DFT results

Compound & Symmetry & Functional & Result \\
\hline
La8AgAl2 & Immm & r²SCAN & interband imaginary permittivity ε″ at 0.5 eV 96; interband imaginary permittivity ε″ at 0.75 eV 61; interband imaginary permittivity ε″ at 1 eV 49; interband imaginary permittivity ε″ at 1.25 eV 42; interband imaginary permittivity ε″ at 1.5 eV 37; interband imaginary permittivity ε″ at 2 eV 23 \\
Mg7Sb & Fm-3m & r²SCAN & interband imaginary permittivity ε″ at 3 eV 7.1; interband imaginary permittivity ε″ at 5 eV 1.5 \\
Zr2Ga3Al3 & Pmmm & r²SCAN & interband imaginary permittivity ε″ at 0.5 eV 78; interband imaginary permittivity ε″ at 0.75 eV 43; interband imaginary permittivity ε″ at 1 eV 30; interband imaginary permittivity ε″ at 1.25 eV 22; interband imaginary permittivity ε″ at 1.5 eV 17; interband imaginary permittivity ε″ at 2 eV 14 \\
Nb5Ge2Sb & I4/mcm & r²SCAN & interband imaginary permittivity ε″ at 0.5 eV 93; interband imaginary permittivity ε″ at 0.75 eV 40; interband imaginary permittivity ε″ at 1 eV 30; interband imaginary permittivity ε″ at 1.25 eV 26; interband imaginary permittivity ε″ at 1.5 eV 21; interband imaginary permittivity ε″ at 2 eV 18 \\
Mg3Ag3Zn2Ga & P-62m & r²SCAN & interband imaginary permittivity ε″ at 0.5 eV 140; interband imaginary permittivity ε″ at 0.75 eV 82; interband imaginary permittivity ε″ at 1 eV 51; interband imaginary permittivity ε″ at 1.25 eV 25; interband imaginary permittivity ε″ at 1.5 eV 27; interband imaginary permittivity ε″ at 2 eV 25 \\
MgNiPdZn & I-4m2 & r²SCAN & interband imaginary permittivity ε″ at 3 eV 7.7; interband imaginary permittivity ε″ at 5 eV 5.9 \\
V5CP2 & Pbam & r²SCAN & interband imaginary permittivity ε″ at 0.5 eV 81; interband imaginary permittivity ε″ at 0.75 eV 65; interband imaginary permittivity ε″ at 1 eV 56; interband imaginary permittivity ε″ at 1.25 eV 39; interband imaginary permittivity ε″ at 1.5 eV 32; interband imaginary permittivity ε″ at 2 eV 27 \\
CuIBr & P2_1/c & r²SCAN+U+rVV10 & interband imaginary permittivity ε″ at 0.5 eV 21; interband imaginary permittivity ε″ at 0.75 eV 9.3; interband imaginary permittivity ε″ at 1 eV 5.2; interband imaginary permittivity ε″ at 1.25 eV 3.4; interband imaginary permittivity ε″ at 1.5 eV 2.4; interband imaginary permittivity ε″ at 2 eV 1.4 \\
Y3Ag2Au & P-3m1 & r²SCAN & interband imaginary permittivity ε″ at 3 eV 5.8; interband imaginary permittivity ε″ at 5 eV 5.7 \\
Y5HfSb6 & C2/m & r²SCAN+rVV10 & interband imaginary permittivity ε″ at 0.5 eV 3.5; interband imaginary permittivity ε″ at 0.75 eV 5.2; interband imaginary permittivity ε″ at 1 eV 8.5; interband imaginary permittivity ε″ at 1.25 eV 8.8; interband imaginary permittivity ε″ at 1.5 eV 9.8; interband imaginary permittivity ε″ at 2 eV 13 \\
Ta2NiS5 & Cmcm & r²SCAN+rVV10 & interband imaginary permittivity ε″ at 3 eV 8.6; interband imaginary permittivity ε″ at 5 eV 5.8 \\
TaCrSi4 & C2/m & r²SCAN & interband imaginary permittivity ε″ at 0.5 eV 20; interband imaginary permittivity ε″ at 0.75 eV 17; interband imaginary permittivity ε″ at 1 eV 14; interband imaginary permittivity ε″ at 1.25 eV 14; interband imaginary permittivity ε″ at 1.5 eV 14; interband imaginary permittivity ε″ at 2 eV 17 \\
Cu2SbSe4 & P-42m & r²SCAN & interband imaginary permittivity ε″ at 3 eV 5.0; interband imaginary permittivity ε″ at 5 eV 7.0 \\
Ni8GaP2 & P-1 & r²SCAN & interband imaginary permittivity ε″ at 0.5 eV 80; interband imaginary permittivity ε″ at 0.75 eV 54; interband imaginary permittivity ε″ at 1 eV 40; interband imaginary permittivity ε″ at 1.25 eV 31; interband imaginary permittivity ε″ at 1.5 eV 26; interband imaginary permittivity ε″ at 2 eV 17 \\
CaMgRh4 & F-43m & r²SCAN & interband imaginary permittivity ε″ at 0.5 eV 67; interband imaginary permittivity ε″ at 0.75 eV 51; interband imaginary permittivity ε″ at 1 eV 56; interband imaginary permittivity ε″ at 1.25 eV 64; interband imaginary permittivity ε″ at 1.5 eV 49; interband imaginary permittivity ε″ at 2 eV 18 \\
Y2Pt4ZnSn3 & P-4m2 & r²SCAN & interband imaginary permittivity ε″ at 3 eV 11; interband imaginary permittivity ε″ at 5 eV 6.8 \\
W2CuAl5 & P4/mmm & r²SCAN & interband imaginary permittivity ε″ at 0.5 eV 2.5; interband imaginary permittivity ε″ at 0.75 eV 4.7; interband imaginary permittivity ε″ at 1 eV 11; interband imaginary permittivity ε″ at 1.25 eV 11; interband imaginary permittivity ε″ at 1.5 eV 13; interband imaginary permittivity ε″ at 2 eV 19 \\
V3MnFe2 & P4/mmm & r²SCAN & interband imaginary permittivity ε″ at 0.5 eV 85; interband imaginary permittivity ε″ at 0.75 eV 48; interband imaginary permittivity ε″ at 1 eV 25; interband imaginary permittivity ε″ at 1.25 eV 20; interband imaginary permittivity ε″ at 1.5 eV 19; interband imaginary permittivity ε″ at 2 eV 17 \\
Sc3MgC4 & Immm & r²SCAN & interband imaginary permittivity ε″ at 3 eV 7.1; interband imaginary permittivity ε″ at 5 eV 9.0 \\
Pd4Ag3Al & I4/mmm & r²SCAN & interband imaginary permittivity ε″ at 0.5 eV 64; interband imaginary permittivity ε″ at 0.75 eV 38; interband imaginary permittivity ε″ at 1 eV 25; interband imaginary permittivity ε″ at 1.25 eV 23; interband imaginary permittivity ε″ at 1.5 eV 20; interband imaginary permittivity ε″ at 2 eV 17 \\
Pt3Zn2Al & P-3m1 & r²SCAN & interband imaginary permittivity ε″ at 3 eV 8.4; interband imaginary permittivity ε″ at 5 eV 5.5 \\
Rh2NiGa & P4/mmm & r²SCAN & interband imaginary permittivity ε″ at 3 eV 15; interband imaginary permittivity ε″ at 5 eV 5.9 \\
FePdGa2 & P4/mmm & r²SCAN & interband imaginary permittivity ε″ at 3 eV 12; interband imaginary permittivity ε″ at 5 eV 10 \\
La5Ru2Ir & I4/mcm & r²SCAN & interband imaginary permittivity ε″ at 3 eV 17; interband imaginary permittivity ε″ at 5 eV 6.7 \\
NiRu2Ga3 & Cmmm & r²SCAN & interband imaginary permittivity ε″ at 0.5 eV 18; interband imaginary permittivity ε″ at 0.75 eV 21; interband imaginary permittivity ε″ at 1 eV 20; interband imaginary permittivity ε″ at 1.25 eV 21; interband imaginary permittivity ε″ at 1.5 eV 23; interband imaginary permittivity ε″ at 2 eV 17 \\
TiGeSb & P4/nmm & r²SCAN & interband imaginary permittivity ε″ at 0.5 eV 18; interband imaginary permittivity ε″ at 0.75 eV 18; interband imaginary permittivity ε″ at 1 eV 16; interband imaginary permittivity ε″ at 1.25 eV 15; interband imaginary permittivity ε″ at 1.5 eV 16; interband imaginary permittivity ε″ at 2 eV 25 \\
La2PdGe3 & Fmmm & r²SCAN & interband imaginary permittivity ε″ at 0.5 eV 19; interband imaginary permittivity ε″ at 0.75 eV 19; interband imaginary permittivity ε″ at 1 eV 19; interband imaginary permittivity ε″ at 1.25 eV 23; interband imaginary permittivity ε″ at 1.5 eV 23; interband imaginary permittivity ε″ at 2 eV 16 \\
La2RuGa6 & Fm-3m & r²SCAN & interband imaginary permittivity ε″ at 3 eV 16; interband imaginary permittivity ε″ at 5 eV 10 \\
LaNi4Sb2 & P42/mnm & r²SCAN & interband imaginary permittivity ε″ at 3 eV 9.9; interband imaginary permittivity ε″ at 5 eV 9.3 \\
HfCoNi2 & P4/mmm & r²SCAN & interband imaginary permittivity ε″ at 3 eV 24; interband imaginary permittivity ε″ at 5 eV 9.0 \\
HfZrZn2In & Amm2 & r²SCAN & interband imaginary permittivity ε″ at 0.5 eV 30; interband imaginary permittivity ε″ at 0.75 eV 29; interband imaginary permittivity ε″ at 1 eV 29; interband imaginary permittivity ε″ at 1.25 eV 28; interband imaginary permittivity ε″ at 1.5 eV 25; interband imaginary permittivity ε″ at 2 eV 21 \\
Li3Ba2HgSb4 & P-4m2 & r²SCAN+rVV10 & interband imaginary permittivity ε″ at 3 eV 14; interband imaginary permittivity ε″ at 5 eV 7.1 \\